{"formula": "Cu3SbTe4", "sg": "Fmm2, #42", "xc": "LDA", "electronic density of states near the Fermi level (within about 0.4 eV) [states/eV per atom]": 0.448}
{"formula": "La5Ir2Sn", "sg": "Fmmm", "case": "Bi substituting for Sn, 1 in 4", "xc": "r2SCAN", "electronic density of states near the Fermi level (within about 0.4 eV) [states/eV per atom]": 0.900}
{"formula": "TiTaO4", "sg": "Cmm2, #35", "case": "Sn_Ti (site 2 of 3), substitution level 1/6", "xc": "HSE06", "electronic density of states near the Fermi level (within about 0.4 eV) [states/eV per atom]": 0.035, "spin polarization near the Fermi level [%]": 50.11, "cell spin magnetic moment [μ_B]": 4, "maximum local spin moment [μ_B]": 0.769}
{"formula": "ScCoZn", "sg": "P31m, #157", "case": "neutral H_i, calculated in a cell of 27 atoms", "xc": "LDA", "electronic density of states near the Fermi level (within about 0.4 eV) [states/eV per atom]": 0.738}
{"formula": "GaGeSb", "sg": "R-3m, #166", "xc": "r2SCAN", "electronic density of states near the Fermi level (within about 0.4 eV) [states/eV per atom]": 0.089}
{"formula": "Ta2RuCN2", "sg": "Pm, #6", "xc": "r2SCAN", "electronic density of states near the Fermi level (within about 0.4 eV) [states/eV per atom]": 0.467}
{"formula": "Ti3Nb2Al2C3", "sg": "R3m", "case": "neutral C vacancy (site 3 of 3), 40-atom cell", "xc": "r2SCAN", "electronic density of states near the Fermi level (within about 0.4 eV) [states/eV per atom]": 0.413}
{"formula": "Y5Ni2Te", "sg": "Fmmm, #69", "case": "neutral O_i, calculated in a cell of 32 atoms", "xc": "HSE06", "electronic density of states near the Fermi level (within about 0.4 eV) [states/eV per atom]": 0.658}
{"formula": "Ag6SnSb", "sg": "P4/mmm, #123", "xc": "LDA (VWN)", "electronic density of states near the Fermi level (within about 0.4 eV) [states/eV per atom]": 0.294}
{"formula": "Sr5Mg4Zn", "sg": "P4/mmm, #123", "xc": "optPBE-vdW", "electronic density of states near the Fermi level (within about 0.4 eV) [states/eV per atom]": 0.866}
{"formula": "L12 Fe3Ga", "measured": "Fe3Ga (Fm-3m): ordered moment 1.5 μB (for Fe, 298 K, site A)", "xc": "r2SCAN", "electronic density of states near the Fermi level (within about 0.4 eV) [states/eV per atom]": 0.419, "spin polarization near the Fermi level [%]": -47.68, "maximum local spin moment [μ_B]": 2.511}
{"formula": "Sc2Cu3Al", "sg": "P6_3/mmc, #194", "case": "neutral Al_Sc, calculated in a cell of 36 atoms", "xc": "PBEsol", "electronic density of states near the Fermi level (within about 0.4 eV) [states/eV per atom]": 0.709}
{"formula": "Ag2Cu7", "sg": "C2/m", "case": "neutral N interstitial, 27-atom cell", "xc": "r2SCAN", "electronic density of states near the Fermi level (within about 0.4 eV) [states/eV per atom]": 0.277}
{"formula": "HfTi2N3", "sg": "P4/nmm", "case": "O substituting for N (next to 6 Ti), 1 in 24", "xc": "OFR2", "electronic density of states near the Fermi level (within about 0.4 eV) [states/eV per atom]": 0.396}
{"formula": "Zr6C5O", "sg": "C2/m, #12", "xc": "PBEsol", "electronic density of states near the Fermi level (within about 0.4 eV) [states/eV per atom]": 0.231}
{"formula": "PtAg5", "sg": "P-6m2, #187", "case": "Cu_Ag (site 2 of 3), substitution level 1/20", "xc": "HSE12s", "remark": "doubtful", "electronic density of states near the Fermi level (within about 0.4 eV) [states/eV per atom]": 0.285}
{"formula": "PuAl3", "sg": "Pm-3m, #221", "case": "neutral V_Pu, calculated in a cell of 32 atoms", "xc": "AM05", "remark": "not the ground state", "electronic density of states near the Fermi level (within about 0.4 eV) [states/eV per atom]": 1.506, "spin polarization near the Fermi level [%]": 65.26, "cell spin magnetic moment [μ_B]": 37.68, "maximum local spin moment [μ_B]": 4.996}
{"formula": "PdPt3Ni4Ge2Ti2", "sg": "I4mm", "xc": "r2SCAN", "remark": "doubtful: the average over energy may be far from the value at the Fermi level itself, and can even change the other way", "electronic density of states near the Fermi level (within about 0.4 eV) [states/eV per atom]": 0.449}
{"formula": "Ni4Ga3Ge", "sg": "R3, #146", "case": "neutral Ge_Ni (next to 6 Ga, 1 Ge and 6 Ni), calculated in a cell of 32 atoms", "xc": "r2SCAN+rVV10", "electronic density of states near the Fermi level (within about 0.4 eV) [states/eV per atom]": 0.323}
{"formula": "Ca3Cu7Ga2", "sg": "C2/m, #12", "xc": "r2SCAN", "electronic density of states near the Fermi level (within about 0.4 eV) [states/eV per atom]": 0.447}
{"formula": "CrTiHfN3", "sg": "P3m1, #156", "case": "neutral V_Hf, calculated in a cell of 24 atoms", "xc": "LAK", "remark": "not the ground state", "electronic density of states near the Fermi level (within about 0.4 eV) [states/eV per atom]": 0.335, "spin polarization near the Fermi level [%]": 3.57, "maximum local spin moment [μ_B]": 2.704}
{"formula": "Sr2AuBi", "sg": "P4/mmm", "case": "neutral Sr vacancy, 32-atom cell", "xc": "HSE06", "electronic density of states near the Fermi level (within about 0.4 eV) [states/eV per atom]": 0.281}
{"formula": "Heusler DyCu2In", "xc": "r2SCAN", "electronic density of states near the Fermi level (within about 0.4 eV) [states/eV per atom]": 1.322, "spin polarization near the Fermi level [%]": -74.66, "maximum local spin moment [μ_B]": 4.774}
{"formula": "corundum-type Ti2O3", "sg": "R-3c", "case": "Sb substituting for Ti, 1 in 16", "xc": "r2SCAN+D3(BJ)-ATM", "electronic density of states near the Fermi level (within about 0.4 eV) [states/eV per atom]": 0.472}